{"formula": "In-Ga-Zn oxide (amorphous, 5:1:6 metal atomic ratio)", "case": "O atom (bonded to 1 In and 3 Zn; 3.71 Å from the defect) at an O vacancy (charge 0; the missing O was bonded to 3 In; nearest metals In at 1.3 Å, In at 2.2 Å, In at 3.0 Å, Zn at 3.3 Å and In at 3.3 Å)", "xc": "DFT (r2SCAN)", "remark": "such values missed their lab check; a learned potential made the glass; includes a lasting rearrangement of the glass", "¹⁷O quadrupolar coupling constant C_Q [MHz]": -1.35, "quadrupolar asymmetry parameter ηQ": 0.78}